Simulation summary

Calculations on an O atom (bonded to 1 Ga and 2 Zn; to 1 Ga and 3 Zn without the defect; 3.69 Å from the defect) at interstitial H (charge -1; as a hydroxyl; nearest metals Ga at 2.3 Å, Zn at 2.6 Å, Zn at 2.7 Å, Ga at 2.7 Å and Ga at 3.4 Å) in amorphous oxide of Ga and Zn in the atomic ratio 1:5 with LAK on r2SCAN geometries (remark: such values missed their lab check; a learned potential made the glass; metals trap two of the electrons, and in HSE06 such forms are almost never as stable as charge +1) yield a ¹⁷O quadrupolar coupling constant C_Q of 3.91 MHz. With LAK on r2SCAN geometries, we obtain for an O atom (bonded to 2 Ga at 1.80 to 1.83 Å) in amorphous oxide of Ga and Zn in the atomic ratio 2:1 (melt-quench model no. 6, without defects) (remark: such values missed their lab check; a learned potential made the glass) a ¹⁷O quadrupolar coupling constant C_Q of -4.96 MHz. With LAK on r2SCAN geometries, we obtain for an O atom (bonded to 2 Ga and 1 Zn at 1.84 to 1.96 Å) in amorphous mixed oxide of indium, gallium and zinc in the atomic proportions 1:4:1 (melt-quench model no. 3, without defects) (remark: such values missed their lab check; a learned potential made the glass) a ¹⁷O quadrupolar coupling constant C_Q of 5.25 MHz. With LAK on r2SCAN geometries, we obtain for an O atom (bonded to 1 In and 2 Ga at 1.88 to 2.21 Å) in amorphous mixed oxide of indium, gallium and zinc in the atomic proportions 2:3:1 (melt-quench model no. 6, without defects) (remark: such values missed their lab check; a learned potential made the glass) a ¹⁷O quadrupolar coupling constant C_Q of 4.23 MHz. Calculations on an O atom (bonded to 3 In and 1 Ga; 3.32 Å from the defect) at an O vacancy (charge 0; the missing O was bonded to 2 In, 1 Ga and 1 Zn; nearest metals In at 1.4 Å, Ga at 1.7 Å, In at 2.5 Å, Zn at 2.6 Å and In at 3.5 Å) in amorphous mixed oxide of indium, gallium and zinc in the atomic proportions 10:1:1 with HSE06 on r2SCAN geometries (remark: such values missed their lab check; a learned potential made the glass) yield a ¹⁷O quadrupolar coupling constant C_Q of 3.56 MHz. With DFT (r2SCAN), we obtain for an O atom (bonded to 3 In and 1 Zn; 3.01 Å from the defect) at an O vacancy with one H 2.9 Å away (charge -1; as H on metal; the missing O was bonded to 2 Ga and 1 Zn; the metals nearest to the vacant site are In at 2.1 Å, In at 2.1 Å, Zn at 2.2 Å, Zn at 3.3 Å and Ga at 3.4 Å) in amorphous mixed oxide of indium, gallium and zinc in the atomic proportions 2:1:2 (remark: such values missed their lab check; a learned potential made the glass; it may ionize in a larger cell; metals trap two of the electrons, and in HSE06 such forms are almost never as stable as charge +1; includes a lasting rearrangement of the glass; the sign means little, as η is near 1) a ¹⁷O quadrupolar coupling constant C_Q of 1.91 MHz and an asymmetry η$_{Q}$ of the quadrupole coupling tensor of 0.97. With HSE06 on r2SCAN geometries, we obtain for an O atom (bonded to 3 Ga; 3.60 Å from the defect) at interstitial H (charge -1; as a hydroxyl; nearest metals Ga at 2.3 Å, Ga at 2.4 Å, Ga at 2.6 Å, Ga at 2.7 Å and Zn at 3.1 Å) in amorphous oxide of Ga and Zn in the atomic ratio 5:1 (remark: such values missed their lab check; a learned potential made the glass; metals trap two of the electrons) a ¹⁷O quadrupolar coupling constant C_Q of 6.44 MHz. With HSE06 on r2SCAN geometries, we obtain for an O atom (bonded to 3 Ga; 3.40 Å from the defect) at an O vacancy (charge 0; the missing O was bonded to 2 Ga; nearest metals Ga at 1.4 Å, Ga at 1.6 Å, Ga at 2.7 Å, Ga at 3.6 Å and Ga at 3.6 Å) in Ga$_{2}$O$_{3}$ in the amorphous phase (remark: such values missed their lab check; a learned potential made the glass) a ¹⁷O quadrupolar coupling constant C_Q of 5.69 MHz. Calculations on an O atom (bonded to 1 In, 1 Ga and 1 Zn; 2.53 Å from the defect) at an O vacancy (charge +2; the missing O was bonded to 2 In and 1 Ga; nearest metals Ga at 1.7 Å, In at 2.1 Å, In at 2.3 Å, In at 3.2 Å and Ga at 3.3 Å) in amorphous mixed oxide of indium, gallium and zinc in the atomic proportions 3:1:1 with LAK on r2SCAN geometries (remark: such values missed their lab check; a learned potential made the glass) yield a ¹⁷O quadrupolar coupling constant C_Q of 4.43 MHz. Calculations on an O atom (bonded to 1 Ga and 2 Zn; 3.19 Å from the defect) at an O vacancy (charge +2; the missing O was bonded to 2 In and 2 Zn; nearest metals In at 2.4 Å, In at 2.4 Å, Zn at 2.6 Å, Zn at 3.4 Å and Zn at 3.5 Å) in amorphous mixed oxide of indium, gallium and zinc in the atomic proportions 2:1:3 with LAK on r2SCAN geometries (remark: such values missed their lab check; a learned potential made the glass) yield a ¹⁷O quadrupolar coupling constant C_Q of 1.89 MHz. Calculations on an O atom (bonded to 1 In and 2 Ga; to 2 In and 2 Ga without the defect; 3.29 Å from the defect) at interstitial H (charge -1; as a hydroxyl; nearest metals Ga at 2.3 Å, Ga at 2.7 Å, Ga at 2.7 Å, Ga at 2.7 Å and In at 2.8 Å) in amorphous oxide of In and Ga in the atomic ratio 1:5 with DFT (r2SCAN) (remark: such values missed their lab check; a learned potential made the glass; metals trap two of the electrons, and in HSE06 such forms are almost never as stable as charge +1; includes a lasting rearrangement of the glass) yield a ¹⁷O quadrupolar coupling constant C_Q of 2.78 MHz and an asymmetry η$_{Q}$ of the quadrupole coupling tensor of 0.58. With LAK on r2SCAN geometries, we obtain for an O atom (bonded to 2 In, 1 Ga and 1 Zn at 1.91 to 2.23 Å) in amorphous mixed oxide of indium, gallium and zinc in the atomic proportions 3:2:1 (melt-quench model no. 7, without defects) (remark: such values missed their lab check; a learned potential made the glass) a ¹⁷O quadrupolar coupling constant C_Q of -1.18 MHz. With DFT (r2SCAN), we obtain for an O atom (bonded to 4 In; 3.27 Å from the defect) at two interstitial H from a split H2 (charge 0; as one H on metal and a hydroxyl; the metals nearest to either H are In at 1.8 Å, Ga at 2.6 Å, In at 2.7 Å, In at 2.7 Å and In at 2.8 Å) in amorphous oxide of In and Ga in the atomic ratio 2:1 (remark: such values missed their lab check; a learned potential made the glass) a ¹⁷O quadrupolar coupling constant C_Q of 3.09 MHz and an asymmetry η$_{Q}$ of the quadrupole coupling tensor of 0.36. With LAK on r2SCAN geometries, we obtain for an O atom (bonded to 2 In and 2 Zn; to 3 In and 1 Zn without the defect; 2.08 Å from the defect) at an O vacancy (charge +2; the missing O was bonded to 2 In and 1 Zn; nearest metals Zn at 1.5 Å, In at 2.1 Å, Zn at 2.7 Å, In at 2.9 Å and Zn at 3.1 Å) in amorphous In-Zn oxide (In:Zn = 2:1) (remark: such values missed their lab check; a learned potential made the glass) a ¹⁷O quadrupolar coupling constant C_Q of 3.41 MHz. With HSE06 on r2SCAN geometries, we obtain for an O atom (bonded to 3 In and 1 Zn; to 4 In and 1 Zn without the defect; 3.60 Å from the defect) at an O vacancy (charge 0; the missing O was bonded to 2 In and 1 Zn; nearest metals In at 1.2 Å, In at 2.1 Å, Zn at 2.2 Å, Zn at 3.1 Å and In at 3.4 Å) in amorphous In-Zn oxide (In:Zn = 5:1) (remark: such values missed their lab check; a learned potential made the glass) a ¹⁷O quadrupolar coupling constant C_Q of -2.71 MHz. With LAK on r2SCAN geometries, we obtain for an O atom (bonded to 4 Zn; 3.52 Å from the defect) at interstitial H (charge -1; as a hydroxyl; nearest metals Zn at 2.3 Å, Zn at 2.4 Å, Zn at 2.5 Å, Zn at 2.5 Å and Zn at 2.5 Å) in amorphous oxide of In and Zn in the atomic ratio 1:3 (remark: such values missed their lab check; a learned potential made the glass; it may ionize in a larger cell; metals trap two of the electrons, and in HSE06 such forms are almost never as stable as charge +1) a ¹⁷O quadrupolar coupling constant C_Q of 1.51 MHz. Calculations on an O atom (bonded to 1 Ga and 2 Zn at 1.85 to 1.92 Å) in amorphous oxide of Ga and Zn in the atomic ratio 1:1 (melt-quench model no. 6, without defects) with r2SCAN with semicore states (remark: such values missed their lab check; a learned potential made the glass) yield a ¹⁷O quadrupolar coupling constant C_Q of 5.25 MHz. With LAK on r2SCAN geometries, we obtain for an O atom (bonded to 2 In and 1 Ga; 2.93 Å from the defect) at an O vacancy with one H 2.1 Å away (charge -1; as H on metal; the missing O was bonded to 2 Ga and 1 Zn; the metals nearest to the vacant site are Ga at 1.4 Å, Ga at 1.4 Å, Zn at 1.9 Å, Ga at 3.8 Å and In at 3.8 Å) in low-density a-InGaZnO$_{4}$ (ρ = 5.24 g/cm³) (remark: such values missed their lab check; a learned potential made the glass; metals trap two of the electrons, and in HSE06 such forms are almost never as stable as charge +1) a ¹⁷O quadrupolar coupling constant C_Q of 4.45 MHz. Calculations on an O atom (bonded to 2 In and 1 Ga; 3.65 Å from the defect) at an O vacancy (charge +2; the missing O was bonded to 2 In and 1 Ga; nearest metals In at 1.4 Å, In at 2.5 Å, Zn at 2.9 Å, Ga at 3.0 Å and Zn at 3.3 Å) in amorphous mixed oxide of indium, gallium and zinc in the atomic proportions 5:1:3 with HSE06 on r2SCAN geometries (remark: such values missed their lab check; a learned potential made the glass; includes a lasting rearrangement of the glass) yield a ¹⁷O quadrupolar coupling constant C_Q of -2.99 MHz. With LAK on r2SCAN geometries, we obtain for an O atom (bonded to 3 In; to 4 In without the defect; 3.48 Å from the defect) at an O vacancy (charge +2; the missing O was bonded to 2 In and 1 Ga; nearest metals In at 2.3 Å, Ga at 2.3 Å, In at 2.4 Å, Ga at 3.2 Å and In at 3.4 Å) in amorphous oxide of In and Ga in the atomic ratio 3:1 (remark: such values missed their lab check; a learned potential made the glass; includes a lasting rearrangement of the glass) a ¹⁷O quadrupolar coupling constant C_Q of 3.96 MHz. Calculations on an O atom (bonded to 4 Zn; 3.08 Å from the defect) at interstitial H (charge +1; as a hydroxyl; nearest metals Zn at 2.2 Å, Zn at 2.3 Å, Zn at 2.5 Å, Zn at 2.8 Å and Zn at 2.9 Å) in amorphous oxide of In and Zn in the atomic ratio 1:5 with HSE06 on r2SCAN geometries (remark: such values missed their lab check; a learned potential made the glass) yield a ¹⁷O quadrupolar coupling constant C_Q of 1.35 MHz. Calculations on an O atom (bonded to 2 Ga and 1 Zn at 1.84 to 1.94 Å) in amorphous mixed oxide of indium, gallium and zinc in the atomic proportions 1:3:2 (melt-quench model no. 8, without defects) with r2SCAN with semicore states (remark: such values missed their lab check; a learned potential made the glass) yield a ¹⁷O quadrupolar coupling constant C_Q of 6.00 MHz. Calculations on an O atom (of a hydroxyl; neighbours Ga at 1.85 Å (which has 4 O), In at 2.20 Å (6 O); H at 1.003 Å; 1.0 Å from the defect) at interstitial H (charge +1; as a hydroxyl; nearest metals Ga at 2.4 Å, Ga at 2.5 Å, In at 2.6 Å, Ga at 2.9 Å and In at 3.3 Å) in amorphous oxide of In and Ga in the atomic ratio 1:2 with LAK on r2SCAN geometries (remark: such values missed their lab check; a learned potential made the glass; includes a lasting rearrangement of the glass) yield a ¹⁷O quadrupolar coupling constant C_Q of 6.33 MHz and an asymmetry η$_{Q}$ of the quadrupole coupling tensor of 0.72. With LAK on r2SCAN geometries, we obtain for an O atom (bonded to 1 Ga and 2 Zn at 1.79 to 1.97 Å) in amorphous oxide of Ga and Zn in the atomic ratio 1:2 (melt-quench model no. 3, without defects) (remark: such values missed their lab check; a learned potential made the glass) a ¹⁷O quadrupolar coupling constant C_Q of 3.06 MHz. With DFT (r2SCAN), we obtain for an O atom (bonded to 1 In and 3 Zn; 3.33 Å from the defect) at an O vacancy with one H 2.7 Å away (charge -1; as H on metal; the missing O was bonded to 1 In and 3 Zn; the metals nearest to the vacant site are Zn at 1.6 Å, Zn at 1.8 Å, In at 2.0 Å, Zn at 2.2 Å and Zn at 3.1 Å) in amorphous In-Ga-Zn oxide (In:Ga:Zn = 5:1:6) (remark: such values missed their lab check; a learned potential made the glass; it may ionize in a larger cell; metals trap two of the electrons, and in HSE06 such forms are almost never as stable as charge +1) a ¹⁷O quadrupolar coupling constant C_Q of -2.89 MHz and an asymmetry η$_{Q}$ of the quadrupole coupling tensor of 0.41. With DFT (r2SCAN), we obtain for an O atom (bonded to 1 In, 1 Ga and 1 Zn; 3.03 Å from the defect) at an O vacancy holding one H (charge -1; as H on metal; the missing O was bonded to 2 In, 1 Ga and 1 Zn; nearest metals Zn at 2.0 Å, In at 2.2 Å, In at 2.3 Å, Ga at 2.5 Å and Ga at 3.3 Å) in amorphous In-Ga-Zn oxide (In:Ga:Zn = 4:1:1) (remark: such values missed their lab check; a learned potential made the glass; it may ionize in a larger cell; metals trap two of the electrons, and in HSE06 such forms are almost never as stable as charge +1) a ¹⁷O quadrupolar coupling constant C_Q of 4.58 MHz and an asymmetry η$_{Q}$ of the quadrupole coupling tensor of 0.65. Calculations on an O atom (bonded to 3 In and 1 Ga; 3.13 Å from the defect) at an O vacancy holding one H (charge +1; as H on metal; the missing O was bonded to 3 In; nearest metals In at 1.9 Å, In at 2.1 Å, In at 2.3 Å, In at 3.1 Å and Ga at 3.3 Å) in amorphous mixed oxide of indium, gallium and zinc in the atomic proportions 2:1:1 with HSE06 on r2SCAN geometries (remark: such values missed their lab check; a learned potential made the glass) yield a ¹⁷O quadrupolar coupling constant C_Q of -2.35 MHz. Calculations on an O atom (bonded to 1 In and 3 Zn; 3.96 Å from the defect) at interstitial H (charge +1; as a hydroxyl; nearest metals Zn at 2.4 Å, Zn at 2.5 Å, Zn at 2.6 Å, In at 2.7 Å and Zn at 3.0 Å) in amorphous oxide of In and Zn in the atomic ratio 1:2 with HSE06 on r2SCAN geometries (remark: such values missed their lab check; a learned potential made the glass) yield a ¹⁷O quadrupolar coupling constant C_Q of 2.67 MHz. Calculations on an O atom (bonded to 1 In, 2 Ga and 1 Zn at 1.88 to 2.30 Å) in amorphous mixed oxide of indium, gallium and zinc in the atomic proportions 1:2:1 (melt-quench model no. 6, without defects) with r2SCAN with semicore states (remark: such values missed their lab check; a learned potential made the glass) yield a ¹⁷O quadrupolar coupling constant C_Q of -3.18 MHz.